Relaxed structures from a DFT study of SiH3N(CH3)2 adsorbed on Si-terminated tetragonal MoSi2(112) precovered with 2.4 (CH3)3CN per nm²

They can include metastable forms and reference structures, such as a clean host or a free molecule. Learned potentials proposed many of the starting structures, and made any amorphous part.

A slab (C18H45Mo32N5Si81), relaxed in rev-vdW-DF2 with the first 64 atoms held:
181
Lattice="12.8556 0 0 -0.0108 12.8556 0 0 0 30" pbc="T T F"
Si 0.033 0.033 6
Si 6.461 0.033 6
Si 3.244 3.247 6
Si 9.672 3.247 6
Si 0.028 6.461 6
Si 6.456 6.461 6
Si 3.239 9.675 6
Si 9.667 9.675 6
Si 4.03 0.817 6.673
Si 10.458 0.817 6.673
Si 0.814 4.031 6.673
Si 7.242 4.031 6.673
Si 4.025 7.245 6.673
Si 10.453 7.245 6.673
Si 0.808 10.459 6.673
Si 7.236 10.459 6.673
Mo 1.63 1.631 7.321
Mo 8.058 1.631 7.321
Mo 4.841 4.845 7.321
Mo 11.269 4.845 7.321
Mo 1.624 8.059 7.321
Mo 8.052 8.059 7.321
Mo 4.836 11.273 7.321
Mo 11.263 11.273 7.321
Si 5.657 2.445 7.968
Si 12.085 2.445 7.968
Si 2.44 5.659 7.968
Si 8.868 5.659 7.968
Si 5.652 8.873 7.968
Si 12.079 8.873 7.968
Si 2.435 12.087 7.968
Si 8.863 12.087 7.968
Si 0.015 0.015 8.641
Si 6.443 0.015 8.641
Si 3.226 3.229 8.641
Si 9.654 3.229 8.641
Si 0.01 6.443 8.641
Si 6.438 6.443 8.641
Si 3.221 9.657 8.641
Si 9.649 9.657 8.641
Mo 4.042 0.829 9.289
Mo 10.47 0.829 9.289
Mo 0.826 4.043 9.289
Mo 7.253 4.043 9.289
Mo 4.037 7.257 9.289
Mo 10.465 7.257 9.289
Mo 0.82 10.471 9.289
Mo 7.248 10.471 9.289
Si 1.642 1.643 9.937
Si 8.069 1.643 9.937
Si 4.853 4.857 9.937
Si 11.281 4.857 9.937
Si 1.636 8.071 9.937
Si 8.064 8.071 9.937
Si 4.847 11.285 9.937
Si 11.275 11.285 9.937
Si 5.639 2.427 10.609
Si 12.066 2.427 10.609
Si 2.422 5.641 10.609
Si 8.85 5.641 10.609
Si 5.633 8.855 10.609
Si 12.061 8.855 10.609
Si 2.417 12.069 10.609
Si 8.845 12.069 10.609
Mo 0.021 0.018 11.29
Mo 6.449 0.02 11.291
Mo 3.231 3.232 11.286
Mo 9.659 3.233 11.285
Mo 0.018 6.447 11.29
Mo 6.445 6.447 11.29
Mo 3.226 9.66 11.285
Mo 9.654 9.659 11.284
Si 4.026 0.804 11.869
Si 10.453 0.803 11.862
Si 0.811 4.042 11.88
Si 7.238 4.041 11.882
Si 4.021 7.229 11.861
Si 10.449 7.229 11.861
Si 0.805 10.469 11.879
Si 7.232 10.47 11.879
Si 1.63 1.592 12.636
Si 8.057 1.593 12.637
Si 1.625 8.019 12.635
Si 8.053 8.02 12.634
Si 4.803 4.842 12.701
Si 11.23 4.843 12.701
Si 4.795 11.272 12.7
Si 11.222 11.268 12.696
Mo 5.638 2.426 13.163
Mo 12.065 2.426 13.161
Mo 2.411 5.622 13.193
Mo 8.836 5.624 13.192
Mo 5.631 8.854 13.16
Mo 12.06 8.85 13.16
Mo 2.401 12.051 13.191
Mo 8.833 12.05 13.191
Si 6.259 0.074 13.863
Si 12.684 0.075 13.854
Si 3.26 3.219 13.891
Si 9.683 3.225 13.89
Si 6.254 6.505 13.856
Si 12.687 6.5 13.86
Si 9.68 9.648 13.887
Si 3.252 9.654 13.89
Si 3.953 0.833 14.396
Si 10.371 0.848 14.378
Si 0.927 3.78 14.37
Si 7.349 3.787 14.377
Si 3.943 7.273 14.377
Si 10.382 7.259 14.376
Si 0.918 10.208 14.366
Si 7.351 10.208 14.365
N 0.889 5.523 14.944
N 7.318 5.537 14.939
N 0.869 11.95 14.939
N 7.312 11.948 14.938
H 8.485 1.234 16.238
H 1.999 1.25 16.215
H 2.076 7.655 16.24
H 8.571 7.643 16.256
H 6.805 7.898 16.332
H 0.227 1.405 16.38
H 6.711 1.41 16.361
C 0.986 5.778 16.44
C 7.413 5.804 16.434
H 0.305 7.852 16.37
C 0.946 12.204 16.435
C 7.407 12.201 16.435
H 9.511 5.226 16.528
H 3.104 5.27 16.52
H 3.073 11.739 16.547
H 9.531 11.729 16.518
H 5.239 12.21 16.635
H 11.635 12.247 16.649
C 1.109 0.842 16.722
C 7.578 0.837 16.723
H 11.675 5.856 16.678
H 5.253 5.984 16.682
C 1.167 7.268 16.728
C 7.636 7.288 16.718
H 5.864 4.314 16.809
H 2.02 3.905 16.897
H 8.382 3.901 16.921
H 12.364 4.221 16.874
H 2.011 10.347 16.888
H 8.472 10.344 16.892
H 5.978 10.61 16.905
H 12.345 10.624 16.863
C 2.164 4.992 17.018
C 8.561 4.985 17.027
C 2.13 11.435 17.025
C 8.596 11.433 17.014
C 12.531 5.291 17.078
C 6.082 5.364 17.06
C 6.106 11.692 17.073
C 12.495 11.698 17.063
H 4.085 1.179 17.65
H 1.222 1.001 17.806
H 7.664 0.994 17.808
H 1.264 7.425 17.814
H 7.706 7.447 17.805
H 4.92 2.726 17.912
H 2.257 5.203 18.095
H 8.657 5.206 18.101
H 2.195 11.634 18.105
H 8.682 11.647 18.091
H 12.563 5.439 18.169
H 6.121 5.465 18.156
H 6.118 11.89 18.155
H 12.512 11.854 18.153
C 4.317 1.951 18.406
H 3.355 2.41 18.718
H 7.043 3.047 19.417
N 5.046 1.371 19.523
H 4.068 12.355 19.477
C 4.31 0.31 20.191
Si 6.176 2.338 20.403
H 3.348 0.662 20.618
H 4.898 12.735 21.007
H 6.978 1.423 21.265
H 5.56 3.384 21.293

A slab (C18H45Mo32N5Si81), relaxed in rev-vdW-DF2 with the first 64 atoms held:
181
Lattice="12.8556 0 0 -0.0108 12.8556 0 0 0 30" pbc="T T F"
Si 0.033 0.033 6
Si 6.461 0.033 6
Si 3.244 3.247 6
Si 9.672 3.247 6
Si 0.028 6.461 6
Si 6.456 6.461 6
Si 3.239 9.675 6
Si 9.667 9.675 6
Si 4.03 0.817 6.673
Si 10.458 0.817 6.673
Si 0.814 4.031 6.673
Si 7.242 4.031 6.673
Si 4.025 7.245 6.673
Si 10.453 7.245 6.673
Si 0.808 10.459 6.673
Si 7.236 10.459 6.673
Mo 1.63 1.631 7.321
Mo 8.058 1.631 7.321
Mo 4.841 4.845 7.321
Mo 11.269 4.845 7.321
Mo 1.624 8.059 7.321
Mo 8.052 8.059 7.321
Mo 4.836 11.273 7.321
Mo 11.263 11.273 7.321
Si 5.657 2.445 7.968
Si 12.085 2.445 7.968
Si 2.44 5.659 7.968
Si 8.868 5.659 7.968
Si 5.652 8.873 7.968
Si 12.079 8.873 7.968
Si 2.435 12.087 7.968
Si 8.863 12.087 7.968
Si 0.015 0.015 8.641
Si 6.443 0.015 8.641
Si 3.226 3.229 8.641
Si 9.654 3.229 8.641
Si 0.01 6.443 8.641
Si 6.438 6.443 8.641
Si 3.221 9.657 8.641
Si 9.649 9.657 8.641
Mo 4.042 0.829 9.289
Mo 10.47 0.829 9.289
Mo 0.826 4.043 9.289
Mo 7.253 4.043 9.289
Mo 4.037 7.257 9.289
Mo 10.465 7.257 9.289
Mo 0.82 10.471 9.289
Mo 7.248 10.471 9.289
Si 1.642 1.643 9.937
Si 8.069 1.643 9.937
Si 4.853 4.857 9.937
Si 11.281 4.857 9.937
Si 1.636 8.071 9.937
Si 8.064 8.071 9.937
Si 4.847 11.285 9.937
Si 11.275 11.285 9.937
Si 5.639 2.427 10.609
Si 12.066 2.427 10.609
Si 2.422 5.641 10.609
Si 8.85 5.641 10.609
Si 5.633 8.855 10.609
Si 12.061 8.855 10.609
Si 2.417 12.069 10.609
Si 8.845 12.069 10.609
Mo 0.022 0.019 11.289
Mo 6.45 0.019 11.29
Mo 3.232 3.232 11.285
Mo 9.659 3.232 11.285
Mo 0.017 6.447 11.291
Mo 6.444 6.447 11.29
Mo 3.226 9.66 11.286
Mo 9.654 9.66 11.286
Si 4.027 0.802 11.863
Si 10.454 0.802 11.861
Si 0.81 4.042 11.879
Si 7.238 4.041 11.879
Si 4.021 7.23 11.861
Si 10.449 7.23 11.864
Si 0.805 10.469 11.882
Si 7.233 10.47 11.88
Si 1.63 1.592 12.634
Si 8.058 1.591 12.635
Si 1.624 8.021 12.638
Si 8.052 8.02 12.636
Si 4.801 4.841 12.699
Si 11.23 4.843 12.7
Si 4.796 11.271 12.701
Si 11.224 11.27 12.7
Mo 5.638 2.424 13.161
Mo 12.065 2.426 13.16
Mo 2.41 5.622 13.191
Mo 8.835 5.623 13.192
Mo 5.631 8.853 13.162
Mo 12.06 8.853 13.163
Mo 8.832 12.05 13.193
Mo 2.402 12.051 13.192
Si 6.263 0.072 13.861
Si 12.685 0.077 13.854
Si 3.258 3.219 13.888
Si 9.685 3.225 13.889
Si 6.255 6.502 13.857
Si 12.685 6.502 13.861
Si 9.681 9.649 13.892
Si 3.249 9.652 13.89
Si 3.959 0.831 14.381
Si 10.375 0.845 14.377
Si 0.927 3.78 14.366
Si 7.352 3.781 14.367
Si 3.943 7.27 14.376
Si 10.376 7.262 14.382
Si 0.916 10.214 14.376
Si 7.349 10.208 14.37
N 0.889 5.52 14.94
N 7.31 5.524 14.94
N 0.88 11.963 14.94
N 7.31 11.95 14.944
H 2.128 1.218 16.249
H 8.511 1.222 16.244
H 0.361 1.468 16.334
H 2.118 7.628 16.255
H 8.522 7.634 16.265
H 0.348 7.861 16.343
H 6.752 7.858 16.349
H 6.74 1.423 16.371
C 0.986 5.775 16.435
C 7.397 5.774 16.437
C 0.966 12.231 16.434
C 7.406 12.203 16.441
H 3.096 5.239 16.523
H 9.509 5.243 16.543
H 3.068 11.671 16.543
H 9.523 11.69 16.522
H 11.659 12.395 16.649
C 7.6 0.837 16.73
C 1.196 0.862 16.716
H 5.231 5.889 16.665
H 11.675 5.876 16.659
C 1.189 7.261 16.722
C 7.595 7.261 16.73
H 5.239 12.285 16.677
H 5.889 4.24 16.849
H 12.275 10.733 16.838
H 1.995 3.889 16.907
H 8.404 3.884 16.884
H 12.346 4.237 16.877
H 1.949 10.334 16.917
H 8.436 10.327 16.899
H 5.924 10.648 16.87
C 2.152 4.975 17.02
C 8.558 4.968 17.022
C 2.116 11.418 17.033
C 8.582 11.415 17.02
C 6.076 5.304 17.064
C 12.523 5.307 17.071
C 6.094 11.717 17.077
C 12.487 11.793 17.056
H 11.066 8.686 17.592
H 1.272 1.022 17.803
H 7.696 0.992 17.816
H 1.256 7.413 17.81
H 7.663 7.416 17.819
H 2.243 5.194 18.095
H 8.637 5.163 18.102
H 2.204 11.636 18.108
H 8.675 11.623 18.096
H 12.509 11.936 18.148
H 6.105 5.442 18.157
H 12.551 5.473 18.16
H 6.127 11.862 18.168
H 0.35 9.665 18.919
H 10.042 6.959 19.024
Si 10.75 8.27 18.991
H 9.826 9.309 19.571
N 12.231 8.054 19.861
C 0.37 9.113 19.869
H 1.384 8.688 19.987
H 0.217 9.84 20.693
H 11.538 6.406 20.974
C 12.275 7.218 21.049
H 0.42 6.761 21.155
H 12.07 7.784 21.982

A slab (C18H45Mo32N5Si81), relaxed in rev-vdW-DF2 with the first 64 atoms held:
181
Lattice="12.8556 0 0 -0.0108 12.8556 0 0 0 30" pbc="T T F"
Si 0.033 0.033 6
Si 6.461 0.033 6
Si 3.244 3.247 6
Si 9.672 3.247 6
Si 0.028 6.461 6
Si 6.456 6.461 6
Si 3.239 9.675 6
Si 9.667 9.675 6
Si 4.03 0.817 6.673
Si 10.458 0.817 6.673
Si 0.814 4.031 6.673
Si 7.242 4.031 6.673
Si 4.025 7.245 6.673
Si 10.453 7.245 6.673
Si 0.808 10.459 6.673
Si 7.236 10.459 6.673
Mo 1.63 1.631 7.321
Mo 8.058 1.631 7.321
Mo 4.841 4.845 7.321
Mo 11.269 4.845 7.321
Mo 1.624 8.059 7.321
Mo 8.052 8.059 7.321
Mo 4.836 11.273 7.321
Mo 11.263 11.273 7.321
Si 5.657 2.445 7.968
Si 12.085 2.445 7.968
Si 2.44 5.659 7.968
Si 8.868 5.659 7.968
Si 5.652 8.873 7.968
Si 12.079 8.873 7.968
Si 2.435 12.087 7.968
Si 8.863 12.087 7.968
Si 0.015 0.015 8.641
Si 6.443 0.015 8.641
Si 3.226 3.229 8.641
Si 9.654 3.229 8.641
Si 0.01 6.443 8.641
Si 6.438 6.443 8.641
Si 3.221 9.657 8.641
Si 9.649 9.657 8.641
Mo 4.042 0.829 9.289
Mo 10.47 0.829 9.289
Mo 0.826 4.043 9.289
Mo 7.253 4.043 9.289
Mo 4.037 7.257 9.289
Mo 10.465 7.257 9.289
Mo 0.82 10.471 9.289
Mo 7.248 10.471 9.289
Si 1.642 1.643 9.937
Si 8.069 1.643 9.937
Si 4.853 4.857 9.937
Si 11.281 4.857 9.937
Si 1.636 8.071 9.937
Si 8.064 8.071 9.937
Si 4.847 11.285 9.937
Si 11.275 11.285 9.937
Si 5.639 2.427 10.609
Si 12.066 2.427 10.609
Si 2.422 5.641 10.609
Si 8.85 5.641 10.609
Si 5.633 8.855 10.609
Si 12.061 8.855 10.609
Si 2.417 12.069 10.609
Si 8.845 12.069 10.609
Mo 0.022 0.019 11.291
Mo 6.45 0.019 11.291
Mo 3.231 3.232 11.286
Mo 9.659 3.232 11.285
Mo 0.017 6.447 11.29
Mo 6.444 6.446 11.291
Mo 3.226 9.66 11.285
Mo 9.654 9.659 11.284
Si 4.026 0.802 11.865
Si 10.454 0.803 11.864
Si 0.811 4.042 11.881
Si 7.238 4.041 11.881
Si 4.021 7.23 11.862
Si 10.449 7.23 11.864
Si 0.805 10.469 11.879
Si 7.233 10.47 11.879
Si 1.629 1.593 12.637
Si 8.057 1.592 12.636
Si 1.624 8.02 12.634
Si 8.052 8.019 12.634
Si 4.801 4.842 12.7
Si 11.229 4.842 12.699
Si 4.796 11.27 12.7
Si 11.224 11.27 12.697
Mo 5.638 2.425 13.162
Mo 12.065 2.426 13.162
Mo 2.409 5.624 13.191
Mo 8.836 5.623 13.192
Mo 5.633 8.853 13.16
Mo 12.06 8.853 13.159
Mo 2.402 12.051 13.191
Mo 8.833 12.05 13.191
Si 6.261 0.073 13.862
Si 12.688 0.076 13.859
Si 3.257 3.222 13.891
Si 9.685 3.223 13.889
Si 6.255 6.503 13.86
Si 12.679 6.503 13.857
Si 9.682 9.649 13.887
Si 3.252 9.652 13.889
Si 3.952 0.837 14.385
Si 10.378 0.842 14.384
Si 0.925 3.785 14.375
Si 7.353 3.782 14.371
Si 3.945 7.271 14.379
Si 10.376 7.265 14.385
Si 0.919 10.209 14.369
Si 7.351 10.207 14.365
N 0.886 5.533 14.94
N 7.313 5.525 14.943
N 7.312 11.949 14.94
N 0.877 11.95 14.939
H 8.483 1.233 16.246
H 2.008 1.259 16.17
H 2.026 7.703 16.203
H 8.499 7.657 16.242
H 0.244 1.408 16.412
H 6.711 1.406 16.373
C 0.987 5.801 16.433
C 7.409 5.78 16.44
H 0.254 7.858 16.372
H 6.728 7.854 16.368
C 0.978 12.21 16.434
C 7.409 12.196 16.437
H 3.115 5.349 16.494
H 9.525 5.272 16.519
H 9.534 11.723 16.51
H 3.106 11.752 16.507
C 1.142 0.848 16.715
C 7.579 0.832 16.731
H 11.677 5.825 16.685
H 5.244 5.864 16.681
C 1.137 7.296 16.712
C 7.589 7.271 16.728
H 5.242 12.23 16.676
H 11.669 12.243 16.681
H 8.443 3.907 16.903
H 2.068 3.958 16.878
H 5.927 4.225 16.863
H 12.408 4.211 16.896
H 8.476 10.338 16.888
H 2.058 10.361 16.892
H 5.961 10.609 16.861
H 12.393 10.626 16.898
C 2.188 5.048 17.002
C 8.586 4.995 17.02
C 8.601 11.427 17.01
C 2.176 11.452 17.009
C 6.098 5.293 17.076
C 12.55 5.287 17.087
C 6.11 11.681 17.073
C 12.539 11.702 17.085
H 3.657 2.376 17.718
H 1.312 0.998 17.792
H 7.674 0.986 17.818
H 7.683 7.427 17.814
H 1.255 7.458 17.795
H 8.68 5.21 18.095
H 2.286 5.26 18.078
H 8.692 11.638 18.087
H 2.268 11.673 18.084
H 6.132 5.432 18.168
H 12.586 5.45 18.175
H 6.14 11.817 18.165
H 12.575 11.868 18.173
H 4.856 1.23 18.353
C 4.167 2.038 18.637
H 4.77 2.89 19.016
H 1.669 2.937 19.153
N 3.201 1.561 19.616
H 4.319 12.089 19.943
C 2.245 2.58 20.024
H 2.736 3.463 20.483
Si 3.642 0.305 20.719
H 1.532 2.167 20.753
H 2.377 12.65 21.347
H 4.567 0.727 21.828

A slab (C18H45Mo32N5Si81), relaxed in rev-vdW-DF2 with the first 64 atoms held:
181
Lattice="12.8556 0 0 -0.0108 12.8556 0 0 0 30" pbc="T T F"
Si 0.033 0.033 6
Si 6.461 0.033 6
Si 3.244 3.247 6
Si 9.672 3.247 6
Si 0.028 6.461 6
Si 6.456 6.461 6
Si 3.239 9.675 6
Si 9.667 9.675 6
Si 4.03 0.817 6.673
Si 10.458 0.817 6.673
Si 0.814 4.031 6.673
Si 7.242 4.031 6.673
Si 4.025 7.245 6.673
Si 10.453 7.245 6.673
Si 0.808 10.459 6.673
Si 7.236 10.459 6.673
Mo 1.63 1.631 7.321
Mo 8.058 1.631 7.321
Mo 4.841 4.845 7.321
Mo 11.269 4.845 7.321
Mo 1.624 8.059 7.321
Mo 8.052 8.059 7.321
Mo 4.836 11.273 7.321
Mo 11.263 11.273 7.321
Si 5.657 2.445 7.968
Si 12.085 2.445 7.968
Si 2.44 5.659 7.968
Si 8.868 5.659 7.968
Si 5.652 8.873 7.968
Si 12.079 8.873 7.968
Si 2.435 12.087 7.968
Si 8.863 12.087 7.968
Si 0.015 0.015 8.641
Si 6.443 0.015 8.641
Si 3.226 3.229 8.641
Si 9.654 3.229 8.641
Si 0.01 6.443 8.641
Si 6.438 6.443 8.641
Si 3.221 9.657 8.641
Si 9.649 9.657 8.641
Mo 4.042 0.829 9.289
Mo 10.47 0.829 9.289
Mo 0.826 4.043 9.289
Mo 7.253 4.043 9.289
Mo 4.037 7.257 9.289
Mo 10.465 7.257 9.289
Mo 0.82 10.471 9.289
Mo 7.248 10.471 9.289
Si 1.642 1.643 9.937
Si 8.069 1.643 9.937
Si 4.853 4.857 9.937
Si 11.281 4.857 9.937
Si 1.636 8.071 9.937
Si 8.064 8.071 9.937
Si 4.847 11.285 9.937
Si 11.275 11.285 9.937
Si 5.639 2.427 10.609
Si 12.066 2.427 10.609
Si 2.422 5.641 10.609
Si 8.85 5.641 10.609
Si 5.633 8.855 10.609
Si 12.061 8.855 10.609
Si 2.417 12.069 10.609
Si 8.845 12.069 10.609
Mo 0.023 0.019 11.289
Mo 6.45 0.019 11.292
Mo 3.231 3.232 11.287
Mo 9.659 3.232 11.285
Mo 0.016 6.447 11.29
Mo 6.444 6.447 11.291
Mo 3.226 9.66 11.286
Mo 9.654 9.66 11.284
Si 4.027 0.801 11.859
Si 10.454 0.802 11.862
Si 0.81 4.042 11.88
Si 7.238 4.042 11.88
Si 4.021 7.23 11.864
Si 10.449 7.231 11.864
Si 0.805 10.469 11.881
Si 7.233 10.469 11.879
Si 1.629 1.593 12.635
Si 8.058 1.592 12.636
Si 1.624 8.021 12.636
Si 8.052 8.019 12.635
Si 4.801 4.843 12.7
Si 11.228 4.841 12.698
Si 4.798 11.269 12.7
Si 11.225 11.27 12.7
Mo 5.638 2.425 13.161
Mo 12.065 2.425 13.16
Mo 2.408 5.624 13.192
Mo 8.837 5.623 13.192
Mo 5.632 8.853 13.161
Mo 12.06 8.854 13.161
Mo 8.832 12.05 13.191
Mo 2.404 12.051 13.193
Si 6.264 0.075 13.862
Si 12.69 0.073 13.857
Si 3.258 3.226 13.893
Si 9.684 3.22 13.888
Si 6.254 6.501 13.86
Si 12.679 6.504 13.856
Si 3.252 9.65 13.89
Si 9.68 9.65 13.888
Si 3.951 0.842 14.369
Si 10.387 0.832 14.379
Si 0.923 3.784 14.37
Si 7.354 3.781 14.368
Si 3.946 7.266 14.384
Si 10.371 7.269 14.384
Si 0.921 10.21 14.376
Si 7.349 10.207 14.368
N 0.88 5.528 14.941
N 7.313 5.523 14.942
N 0.884 11.956 14.942
N 7.314 11.951 14.94
H 8.559 1.201 16.236
H 2.058 1.263 16.208
H 2.065 7.658 16.239
H 0.283 1.435 16.34
H 8.517 7.636 16.264
H 6.791 1.436 16.356
C 0.965 5.787 16.436
C 7.4 5.773 16.44
H 0.294 7.865 16.358
H 6.747 7.856 16.362
C 0.985 12.228 16.434
C 7.418 12.205 16.434
H 9.51 5.236 16.53
H 3.08 5.269 16.537
H 9.525 11.655 16.509
H 3.111 11.764 16.515
C 7.639 0.836 16.72
C 1.155 0.868 16.702
H 5.234 5.885 16.679
H 11.653 5.877 16.662
C 1.15 7.277 16.722
C 7.594 7.26 16.734
H 5.257 12.344 16.7
H 11.674 12.277 16.681
H 5.895 4.236 16.828
H 5.897 10.683 16.848
H 1.986 3.912 16.913
H 8.407 3.886 16.909
H 12.331 4.238 16.86
H 8.418 10.314 16.905
H 2.058 10.378 16.908
H 12.387 10.655 16.898
C 2.133 5 17.027
C 8.565 4.972 17.025
C 8.583 11.399 17.014
C 2.179 11.47 17.017
C 6.081 5.297 17.065
C 12.504 5.307 17.067
C 6.1 11.743 17.075
C 12.541 11.73 17.086
H 4.312 1.981 17.51
H 1.252 1.039 17.785
H 7.733 0.995 17.805
H 1.242 7.435 17.808
H 7.674 7.413 17.822
H 2.218 5.217 18.103
H 8.656 5.186 18.102
H 8.685 11.62 18.088
H 2.268 11.695 18.091
H 6.114 5.415 18.16
H 12.531 5.454 18.158
H 6.151 11.861 18.168
H 12.576 11.895 18.174
Si 4.524 2.336 18.959
H 5.997 2.321 19.21
H 3.949 3.695 19.181
H 1.771 0.606 19.998
H 3.964 12.011 19.954
N 3.796 1.283 20.118
H 1.992 2.367 20.195
H 5.486 0.042 20.3
C 4.404 0.021 20.498
C 2.395 1.385 20.482
H 2.27 1.272 21.575
H 4.251 12.693 21.579
